Rh5AgIn4(1 0 1) slab in P4/mmm, no. 123, film thickness 9.4 Å by r2SCAN+D3(BJ)-ATM => DOS near EF (about ±0.2 eV) 0.555 states/eV per atom
IrRh in Pmmn, no. 59 by GGA-PBEsol => DOS near EF (about ±0.4 eV) 1.079 states/eV per atom
Rb2TiBr4Cl2 in I4/mmm, no. 139 by r²SCAN => ΔE_mix vs. Fm-3m Rb2TiBr6 and Fm-3m Rb2TiCl6 2.244 meV atom⁻¹
Y8CoCu3S4 in Cm, no. 8 by MACE-MPA-0 (machine-learned potential) => formation energy per atom -1.14 eV atom⁻¹
tetragonal Mg2CoH5 by HSE => computed max. energy gap near EF 1.314 eV, computed gap between the highest occupied and lowest unoccupied levels 1.314 eV; vs experiment: band gap = 2.0 eV (empty Mg p-states to valence band edge, X-ray absorption and emission)
CuAgB2S4 in I-4, no. 82 by MACE-MPA-0 (machine-learned potential) => transverse elastic wave velocity in the polycrystal 2.747 km/s, Debye temperature ΘD from the average sound velocity 370.4 K
YCo2BGe, (100) surface slab, ≈7-Å-thick layer, indices in the ordered crystal's lattice basis by BLYP => DOS near EF (about ±0.2 eV) 0.489 states/eV per atom
Ba2MgBi2(1 1 0) slab in Cmc21, no. 36, film thickness 9.6 Å by DFT-LDA (remark: doubtful: it includes the strain energy of another functional's geometry) => surface formation energy 0.80 J m⁻²